DFT results

Compound, Symmetry, Theory, Result
C12H12N2O2S, P-1, r²SCAN+rVV10, number of electrons in occupied 2p states per N atom 3.2; centroid of the occupied N 2p PDOS (E_VBM = 0) -4.73 eV; number of electrons in occupied 3p states per S atom 4.3; centroid of the occupied S 3p PDOS (E_VBM = 0) -1.37 eV
AlAuSc2C, P4/mmm, r2SCAN, number of electrons in occupied 3d states per Sc atom 1.8; centroid of the occupied Sc 3d PDOS (E_F = 0) -2.57 eV; number of electrons in occupied 5d states per Au atom 9.6; centroid of the occupied Au 5d PDOS (E_F = 0) -5.06 eV; number of electrons in occupied 3p states per Al atom 2.2; number of electrons in occupied 2p states per C atom 3.7
PtCaF6, P-31c, r2SCAN, number of electrons in occupied 5d states per Pt atom 7.3; centroid of the occupied Pt 5d PDOS (E_VBM = 0) -3.14 eV; number of electrons in occupied 2p states per F atom 5.6; centroid of the occupied F 2p PDOS (E_VBM = 0) -3.41 eV
Zn2Ta3N, P4_132, r2SCAN, number of electrons in occupied 5d states per Ta atom 4.1; centroid of the occupied Ta 5d PDOS (E_F = 0) -2.70 eV; number of electrons in occupied 3d states per Zn atom 9.9; centroid of the occupied Zn 3d PDOS (E_F = 0) -7.50 eV; number of electrons in occupied 2p states per N atom 4.1; centroid of the occupied N 2p PDOS (E_F = 0) -6.17 eV